compound; symmetry; case; functional; remark; result
unpassivated Si(111) surface in the 2×2 adatom–rest-atom structure; -; "surface Si atom (bonded to 3 Si, and to B of the adsorbate; 1.2 Å below the adsorbate-free surface's top heavy atom) beside reacted BCl3 (split into BCl2 (on Si) and Cl (on Si)), coverage 0.65 × 10¹⁴ cm⁻²"; r2SCAN+rVV10; "the real surface's full reconstruction is left out; other products may be lower"; "shortest Si-Si bond distance 2.38 angstrom; largest bond length d(Si–Si) 2.40 angstrom; interatomic distance of the Si-B bond (substrate to adsorbate) 2.01 angstrom"
gallium zinc oxide (amorphous, 5 Ga per 1 Zn); -; "Ga atom (neighbours O at 1.83, 1.94, 1.98 and 2.20 Å; H at 1.55 Å; nearest metal Ga at 3.00 Å; 1.55 Å from the defect) at interstitial H (charge -1; as H on metal; nearest metals Ga at 1.5 Å, Ga at 2.4 Å, Ga at 2.6 Å, Ga at 3.0 Å and Ga at 3.1 Å)"; r2SCAN ΔSCF; "not checked against measurements; a learned potential made the glass; usually not the lowest form at this charge; without the cell's charged background, about 0.2 eV higher per unit of positive charge"; Ga 2p BE shift vs. mean Ga BE of the defect-free film -0.73 eV
Zn-doped γ-InSe (space group R3m), 6.25% Zn on the In sublattice, 1.1×10²¹ cm⁻³; -; bulk layered crystal, periodic array of neutral dopants, site beside 3 Se and 1 In (in its layer's lower half, along z), at the undoped r2SCAN+rVV10 lattice, site symmetry 3m; r2SCAN+rVV10; "not checked against measurements; another form is close in energy, and other methods may prefer it"; "mean radius R1 of the first coordination shell of Zn 2.516 angstrom; distance from Zn to its closest neighboring atom 2.462 angstrom; maximum Zn–ligand bond length 2.678 angstrom; Zn off-center displacement 0.16 angstrom; mag. moment/dopant 0.35 μB; average first-shell distance around the replaced atom in the undoped lattice 2.680 angstrom"
clean Pt(111); -; ordered monolayer of the alkyne C20H38 (R-C≡CH → RCC* + ½ H2, R = octadecyl), surface density 4.28 molecules per nm², 2 in each cell; optB88-vdW on rev-vdW-DF2 geometries; "not checked against measurements; noisy by about 0.05 eV"; work function Φ of the uncoated substrate 5.98 eV
bixbyite In₂O₃; -; bromine-for-oxygen substitution (Br_O), charge +2, spin 1/2, about C1 symmetry, nucleus: In with 6 O at 2.08 to 2.30 Å, 2.3 Å from the atom with the most spin; DD-PBE0 on HSE06 geometries; the isotropic part lacks core polarization; "¹¹⁵In isotropic hyperfine constant -212 MHz; ¹¹⁵In dipolar hyperfine coupling T (A∥ = A_iso + 2T) 6.48 MHz"
clean β-Ga₂O₃(010) surface; -; "O atom (bonded to H and C; donating an H bond to O) of intact adsorbed acetic acid, coverage 0.73 × 10¹⁴ cm⁻²"; r2SCAN on r2SCAN+rVV10 geometries; "the surface is metastable, as it has a lower form; at best metastable, as a reacted form is lower; a bond of the surface opens"; "ground-state Bader charge of O -1.27 e; Bader charge of O with the core hole (hole charge included) -0.73 e; screening electrons gained by the adsorbate with the core hole (Bader count, which overstates charge transfer) 0.30"
rearranged configuration of a-InGaZnO₄ with surface OH after HCl adsorption at 6.9 molecules/nm²; -; removal of one surface atom as H2O(g), surface unit cell of 1.16 nm²; RPBE//r2SCAN+rVV10; "not checked against measurements; a rebuilt layer, which a real surface needn't reach; an upper bound; one patch of a glass that a learned potential made"; removal energy at the easiest site found, with any ligands taken from the surface 0.33 eV
monoclinic HfO₂; -; nitrogen–niobium complex (N_O–Nb_Hf), charge +1, spin 1/2, on the O site with 3 Hf at a mean 2.08 Å, about C1 symmetry, nucleus: O with 1 Nb at 1.92 Å and 2 Hf at 2.15 to 2.23 Å, 2.65 Å from the atom with the most spin; r2SCAN on HSE06 geometries; this charge is never the stable one; "e²qQ/h for ¹⁷O -1.37 MHz; net unpaired spin inside the atomic Voronoi polyhedron 0.073 electrons"
indium zinc oxide (amorphous, 2 In per 1 Zn); -; "In atom (with a share of the trapped electrons; neighbours O at 2.10, 2.15 and 2.28 Å; H at 1.95 Å; nearest metal In at 2.89 Å; 1.83 Å from the defect) at an O vacancy with one H 3.3 Å away (charge -1; as H on metal; the missing O was bonded to 3 In and 1 Zn; the metals nearest to the vacant site are In at 1.8 Å, In at 1.9 Å, In at 2.0 Å, In at 3.4 Å and In at 3.5 Å)"; r2SCAN ΔSCF; "not checked against measurements; a learned potential made the glass; metals trap two of the electrons, and in HSE06 such forms are almost never as stable as charge +1; without the cell's charged background, about 0.2 eV higher per unit of positive charge"; In 3d BE shift vs. mean In BE of the defect-free film -0.02 eV
NH₂/H-terminated AlN(101̄0) (one NH₂ on each surface Al, one H on each surface N); -; "band of the rock of NH2 bonded to Hf (mixed with the antisymmetric Hf-N stretch of NH2 bonded to Hf; the higher in wavenumber of 2 such; one mode per cell) at the reacting site before the step N-H* + N-Hf(NH2)3* → (N)2Hf(NH2)2* + NH3 (earlier: HfCl4 binds at N-H and loses Cl as HCl, then NH3 replaces the grafted group's Cl with NH2, releasing HCl (three times)), 0.9 nm² supercell"; r2SCAN+rVV10; -; proportion of the band due to the named motion 29 %
polar tetragonal (P4mm) PbZr₀.₅Ti₀.₅O₃(001) slab between the (001) faces of two short-circuited gold electrodes; -; 17 cation layers thick, (Zr,Ti)O₂-terminated, ordered alloy, fcc Au electrodes strained to the film, abrupt single-domain model; HSE06 band edges on the r2SCAN+rVV10 line-up; "this method missed its lab check; sensitive to the k-mesh"; "φBn at the interface where P points from the electrode into the film 2.32 eV; conduction-band offset from the electrode Fermi level (P toward the interface) 1.10 eV; Φp (P pointing away from the interface) 1.23 eV; EF − EV at the interface that the polarisation points towards 2.44 eV"
gaseous AlMe2(CH2Ph); -; name: (benzyl)dimethylaluminium; binary-encounter-Bethe (BEB) theory on G0W0 levels//ωB97X-D3(BJ); not checked against measurements; electron energy at the peak of the ionisation cross section 68 eV
gaseous Ge(NH2)3; -; name: triamidogermanium; binary-encounter-Bethe (BEB) theory on Hartree-Fock orbitals with an ωB97M-V threshold; this method missed its lab check; peak value of the total electron ionisation cross-section Q_ion 11.0 Å²
CuO(s); P21/c; etch reaction CuO(s) + 2 HCl(g) + NH3(g) → CuCl2(NH3)(g) + H2O(g); r2SCAN+rVV10; r2SCAN+rVV10 distorts this crystal's cell; ΔE_rxn per atom removed (overall reaction) -0.69 eV
MoCl₄ on Al/Mo(321) at an Al precoverage of 5.4 atoms/nm²; -; 1.11 nm² surface supercell; rev-vdW-DF2; it may split as it lands; "q_Bader(ads) -1.86 e; ΔWF on adsorption 0.19 eV; upper end of the adsorbate's harmonic vibrational spectrum 295 cm⁻¹"
non-polar orthorhombic (Pbcn) HfO2 with N on 3.12% of the anion sites and H on 3.12% of the anion sites; -; stress-free, Hf32O60N2H2 cell; PBEsol; not checked against measurements; ΔE vs. Pca2_1 94.2 meV per formula unit